DFT results

At the MS0 level, the point defect Ga<sub>B</sub> (site 6 of 6) in B<sub>6</sub>As<sub>5</sub>Sb [Pm] (1 in 24) (remark: doubtful: it includes the strain energy of another functional's geometry) shows an energy of substitution of 0.7 eV. According to DFT (LDA), the point defect P<sub>O</sub> in pyrite IrO<sub>2</sub> (1 in 16) (remark: doubtful: it includes the strain energy of another functional's geometry) has an energy of substitution of 2.3 eV. At the DFT-PBEsol level, the MgYCuP<sub>2</sub> (11-20) surface [P3m1] (16.0 Å film) shows an electron affinity of 3.4 eV. According to vdW-DF-C09, Rh<sub>4</sub>NiSi<sub>2</sub> [R-3m] has a density of states N(E) averaged over approximately E<sub>F</sub> ± 0.2 eV of 0.768 states/eV per atom. According to DFT (LDA), cubic perovskite SrFeO<sub>3</sub> has a density of states N(E) averaged over approximately E<sub>F</sub> ± 0.4 eV of 0.259 states/eV per atom, a spin polarisation in the vicinity of the Fermi level of -34.57 % and a max. atomic spin moment m<sub>s</sub> of 2.714 μB. Experiment gives SrFeO3 (Pm-3m) an ordered moment of 2.7 μB (cubic perovskite, for Fe, spiral order, near-stoichiometric oxygen). At the hybrid DFT (HSE06) level, NaAgGa2Se4 [I-4] shows a harmonic mean of the directional hole effective masses of 0.450 m_e. According to MACE-MPA-0 (machine-learned potential), the point defect Sn<sub>Ga</sub> (site 1 of 3) in Ca<sub>2</sub>IrPd<sub>3</sub>Ga<sub>4</sub> [C222] (1 in 12) has an energy of substitution of 0.2 eV. At the hybrid DFT (HSE06) level, V14PdIr [Pm-3m] shows an atomic volume of 13 Å^3/atom. According to hybrid DFT (HSE06), Al substituting for Ga in Ta10Ga6N [P-31m] (1 in 12) has an energy of substitution of 0.1 eV. According to DFT-PBEsol, La<sub>4</sub>Pt<sub>2</sub>Pd<sub>6</sub>Al<sub>7</sub>Ni [C2] (close pair) has a density of states N(E) averaged over approximately E<sub>F</sub> ± 0.4 eV of 0.707 states/eV per atom and an E<sub>int</sub> of the pair (< 0 for attraction) of -0.062 eV. At the DFT (LDA) level, the BaAl<sub>2</sub>Ge<sub>2</sub> (101) surface [I4/mmm] (16.1 Å film) (remark: doubtful: it includes the strain energy of another functional's geometry) shows a specific surface energy of 0.8 J/m2. According to OFR2, Hf substituting for Y in YSc2Al [P4/mmm] (1 in 8) has a density of states N(E) averaged over approximately E<sub>F</sub> ± 0.4 eV of 1.225 states/eV per atom. At the PBEsol+DMFT level, the Ti<sub>2</sub>CoGa<sub>3</sub> (10-10) surface [P6<sub>3</sub>/mmc] (8.7 Å film) shows a largest long-lived d-shell local moment in the paramagnetic state of 0.425 μB, a maximum short-time (τ = 0) d-shell moment of 1.691 μB and a quasi-particle mass in units of the bare band mass of 1.398. According to DFT-PBEsol, delta-Ni<sub>2</sub>Al<sub>3</sub> [P-3m1] has a computed E<sub>g</sub> of 0.0 eV. According to DFT (r2SCAN), a neutral Al-on-W antisite in Nb6WAl [Pm-3] (32-atom cell) has a density of states N(E) averaged over approximately E<sub>F</sub> ± 0.4 eV of 0.862 states/eV per atom. At the DFT (r2SCAN) level, FeGeOS [P2<sub>1</sub>2<sub>1</sub>2<sub>1</sub>] shows a net magnetic moment μ of 0.4 μB/atom.